First-principles data

According to B2GP-PLYP-D3(BJ)//ωB97X-D3(BJ), the gas-phase dissociation c-C5HF7 → C5HF6 (SMILES F[C]1C(F)=CC(F)(F)C1(F)F) + F (parent molecule: 1,3,3,4,4,5,5-heptafluorocyclopentene) (remark: not checked against measurements) has a bond dissociation energy at 0 K of 4.42 eV.

At the B2GP-PLYP-D3(BJ)//ωB97X-D3(BJ) level, H atom loss from gaseous C2H2 to form C2H (parent molecule: acetylene) (remark: not checked against measurements) shows a bond dissociation energy at 0 K of 5.74 eV.

At the CCSD(T)//ωB97X-D3(BJ) level, the gas-phase dissociation W(CO)2(NO) → W(CO)(NO) + CO (remark: not checked against measurements; some of this molecule's thresholds have a large triples correction; spin-contaminated) shows a bond dissociation energy at 0 K of 1.83 eV.

According to CCSD(T)//ωB97X-D3(BJ), the gas-phase dissociation ZnCl(NEtMe) → Zn(NEtMe) + Cl (remark: not checked against measurements) has a bond dissociation energy at 0 K of 4.69 eV.

According to ωB97M-V//ωB97X-D3(BJ), the gas-phase dissociation Al(SiMe3)Cl2 → AlCl2 + SiMe3 (remark: not checked against measurements) has a bond dissociation energy at 0 K of 3.18 eV.

At the B2GP-PLYP-D3(BJ)//ωB97X-D3(BJ) level, Cl atom loss from gaseous RuF2Cl to form RuF2 (remark: not checked against measurements) shows a bond dissociation energy at 0 K of 2.38 eV.

According to r²SCAN-D4//ωB97X-D3(BJ), the Ru–O bond in gas-phase RuO (remark: not checked against measurements; an atom's spin-orbit lowering may be too small) has a bond dissociation energy at 0 K of 5.24 eV.

According to r²SCAN-D4//ωB97X-D3(BJ), I atom loss from gaseous TaOI2 to form TaOI (remark: not checked against measurements; includes a large, rough spin-orbit shift; a ground state's spin is unsure) has a bond dissociation energy at 0 K of 3.82 eV.